1. SiI2/RhSi(011) (MnP-type, Si-terminated, axes b < a < c): detailed balance with unit sticking on rev-vdW-DF2 (remark: this method missed its lab check on binding energies; some starts fell apart, so it may be short-lived) lg(k_des/s⁻¹) at T = 200 °C -14.3, lg(k_des/s⁻¹) at T = 300 °C -8.8, lg(k_des/s⁻¹) at T = 400 °C -5.0
2. atomic H adsorbed on Ru(0001), with a quarter layer of O in hcp hollows (2×2), coverage 0.99 per nm²: r2SCAN+rVV10 (remark: not checked against measurements) adsorption energy E_ads (negative = exothermic) -2.76 eV, adsorption energy using one-half the total energy of free H2 as the zero -0.43 eV
3. Pca2₁ Hf0.5Zr0.5O2 with 3.12% Ca on cation sites, compensated by vacancies on 1.56% of O sites, (001) film at +3% biaxial strain, one quasi-random Zr16Hf15CaO63 cell: DFT-PBEsol (remark: not checked against measurements) a 5.402 Å, b 5.190 Å, c 4.991 Å
4. Si/Ti-terminated C54-TiSi2(131) with one Ti atom at 4.6 Å depth replaced by As, axes a < b < c: rev-vdW-DF2 height of the arsenic atom over the uppermost atoms of the pristine surface -4.39 Å, As displacement from the ideal lattice site 0.55 Å, nearest As–Si separation 2.39 Å, nearest As–Ti separation 2.90 Å, Bader effective charge of As -0.56 e, maximum displacement of the host atoms 0.32 Å
5. the MnP-type NiSi(010) / 4 atomic planes of bcc Ta(110) / MnP-type NiSi(010) junction, listed from the bottom up, matched at 3:11:3 surface cells, strained by up to 1.1%, each crystal's close-packed rows turned from the last one's by 7° then 7°: RPBE (remark: the same calculation in r2SCAN missed its lab check; an idealized interface; a lower structure may exist) work of adhesion per unit area between tantalum and the upper NiSi crystal 3.56 J/m^2
6. diamond cubic Si, Cd substitutional, charge -1, spin 1/2, about Cs symmetry, nucleus: Si with 4 Si at 2.34 to 2.36 Å, 6.12 Å from the atom with the most spin: hybrid DFT (HSE06) (remark: sensitive to the k-mesh; the isotropic part lacks core polarization) Fermi-contact hyperfine coupling a for silicon-29 -8.31 MHz, anisotropic ²⁹Si hyperfine constant b (A∥ = a + 2b) -2.84 MHz
7. bare (110) facet of In0.5Ga0.5As, etch step *AsH2 + *AsH → *As + AsH3(g) (AsH3 forming from AsH2 and a neighbouring AsH; once the site has reacted with 3 HF), 1.46 nm² cell: rev-vdW-DF2//r2SCAN+rVV10 (remark: not checked against measurements; a better way to the gas may need less; the alloy is an ordered stand-in) energy to desorb the gaseous product 0.62 eV
8. Si2N2O (amorphous), reaction Si-O + NH3 → Si-NH2 + H-O of one molecule with one Si-O bond, at one 1.67 Å bond picked for a low product, with the attacked Si bonded to 2 O and 2 N, and the leaving O to 2 Si at an angle of 89° to the bond: r2SCAN on r2SCAN+rVV10 geometries (remark: the same calculation in r2SCAN+rVV10 missed its lab check on reaction energies; a learned potential made the glass; other bonds change too) energy of reaction from the separated gas molecule and glass, negative when energetically favored 0.27 eV
9. amorphous In-Zn oxide (In:Zn = 1:3), Zn atom (bonded to 4 O; 3.21 Å from the defect) at an O vacancy (charge +2; the missing O was bonded to 2 In and 2 Zn; nearest metals In at 1.6 Å, Zn at 2.8 Å, In at 2.8 Å, Zn at 3.2 Å and Zn at 3.2 Å): LAK on r2SCAN geometries (remark: such values missed their lab check; a learned potential made the glass; includes a lasting rearrangement of the glass) QCC C_Q for Zn-67 13.9 MHz
10. Al(111) substrate with a pseudomorphic Ti coating, 1 monolayer: r2SCAN+rVV10 electronic work function (EWF) 4.44 eV, nearest-neighbor distance from the first layer to substrate Al 2.77 Å, abs(ms) per atom in the topmost layer, Hirshfeld partitioning 1.34 μB, surface-layer d-band centre with respect to the Fermi level 1.24 eV
11. a-InGaZnO4, O atom (bonded to 1 In, 1 Ga and 1 Zn; 3.00 Å from the defect) at interstitial H (charge -1; as a hydroxyl; nearest metals Ga at 2.5 Å, Ga at 2.7 Å, In at 2.7 Å, Zn at 2.7 Å and Ga at 2.8 Å): DFT (r2SCAN) (remark: not checked against measurements; a learned potential made the glass; it may ionize in a larger cell; metals trap two of the electrons, and in HSE06 such forms are almost never as stable as charge +1; includes a lasting rearrangement of the glass; without the cell's charged background, about 0.2 eV higher per unit of positive charge; with the core hole its sign may differ) initial-state O 1s binding energy relative to the average for oxygen in the defect-free film -0.37 eV, O 1s binding energy shift in the initial-state approximation, relative to the same atom without the defect -0.02 eV
12. HfO2 [Pca21, No. 29], Y dopant on a Hf site, net spin 1 μB at charge 0 and 0 μB at charge -1: HISS (remark: the same atoms are lower as another defect; the carrier changes its orbital on the way; from an extrapolated curve; such barriers missed their lab check, and real ones can be far lower) classical hole capture barrier at charge -1 from the configuration coordinate diagram 0.01 eV
13. β-Si3N4(0001) with 6.0 NH2 and 6.0 NH per nm², etch step (*N)2(*NH)SiF + HF(g) → (*N)2SiF2···*NH2 (HF adding across the Si-N back bond (to *NH); biaxially strained by +4%), 1.62 nm² cell: HSE06-D3(BJ)//r2SCAN+rVV10 with a CCSD(T) cluster correction (remark: r2SCAN+rVV10 missed its lab check on barriers; a higher saddle may lie on the way) activation barrier relative to the adsorbed reactants 1.39 eV, ETS (relative to separated reactants) 0.73 eV, energy barrier for the reverse reaction 0.50 eV
14. anatase TiO2, Ce dopant on a Ti site: r2SCAN with HSE06 band edges (remark: a further charge may be stable; not checked against measurements) lower limit of the stable charge states 0.00 e
15. 4H-SiC [P63mc, No. 186], Li interstitial: hybrid DFT (HSE06) (remark: a lower state may be missing; this method missed its lab check) highest stable defect charge state 1 e, lower limit of the stable charge states 0.00 e
16. gaseous RuOCl2, name: dichlorooxoruthenium: PBE0-D3(BJ)//ωB97X-D3(BJ) (remark: not checked against measurements; a ground state's spin is unsure) vertical IE 9.83 eV, adiabatic IE 9.75 eV, electron affinity (vertical) 2.67 eV, adiabatic electron affinity (EA_a) 2.95 eV
17. Sr2Pd3P3 [Immm], r2SCAN structure, axes a < b < c: LAK ballistic conductance per unit area across the (001) plane 0.151 ×10¹⁵ S/m², ballistic conductance per unit area across the (100) plane 0.308 ×10¹⁵ S/m², ballistic conductance per unit area across the (010) plane 0.289 ×10¹⁵ S/m², ballistic conductance per unit area across the (110) plane 0.326 ×10¹⁵ S/m², ballistic conductance per unit area across the (101) plane 0.308 ×10¹⁵ S/m², ballistic conductance per unit area across the (011) plane 0.287 ×10¹⁵ S/m²
18. hydroxylated monoclinic ZrO2(-111), with 4.5 bridging OH per nm², C atom (bonded to 3 H and C; one of 2 alike) of intact adsorbed iPrOH, coverage 0.75 per nm²: r2SCAN ΔSCF on r2SCAN+rVV10 geometries (remark: not checked against measurements; a bond of the surface opens) core-level C 1s binding-energy shift (relative to C bonded to 3 H and C in gaseous iPrOH) -0.89 eV, initial-state part of the C 1s shift (relative to C bonded to 3 H and C in gaseous iPrOH) 0.34 eV, final-state (screening) part of the C 1s shift (relative to C bonded to 3 H and C in gaseous iPrOH) -1.23 eV
19. a rearranged form of hydroxylated hexagonal La2O3(0001), with OH, 1.20 nm² cell: r2SCAN+rVV10 valence band maximum of the slab's upper half relative to vacuum -4.64 eV, E_CBM − E_vac for the slab's top half -0.80 eV
20. the gas-phase dissociative ionization e⁻ + AlMeBr2 → AlMeBr⁺ + Br + 2 e⁻: PBE0-D3(BJ)//ωB97X-D3(BJ) (remark: not checked against measurements) thermodynamic threshold energy at 0 K 11.19 eV
21. dissociation of adsorbed AlHF2 into adsorbed AlF2 and H on Mo(110): rev-vdW-DF2 (remark: this method missed its lab check; a bond is so stretched that an adsorbate may be little more than its pieces) reaction barrier measured from the adsorbed reactant 0.02 eV
22. the gas-phase reaction Si(NH2)(OMe)3 → Si(OMe)3 + NH2: r2SCAN-D4//PBE0-D3(BJ) (remark: not checked against measurements) bond dissociation enthalpy (BDE) at 298 K 451.8 kJ mol⁻¹
23. H2S adsorbed on germanium (100)-(2×1) terminated with one H per dimer atom, coverage 0.78 per nm², intact: RPA@PBEsol//r2SCAN+rVV10 (remark: not checked against measurements) adsorption energy E_ads (negative = exothermic) -0.17 eV
24. initially bare rutile SnO2(110), after adsorbing 1.6 HCl per nm², removal of one surface atom as H2O(g), 1.29 nm² cell: rev-vdW-DF2//r2SCAN+rVV10 (remark: not checked against measurements; an upper bound; sensitive to the slab's thickness) removal energy of the most easily removed site found, with surface species providing any ligands 4.43 eV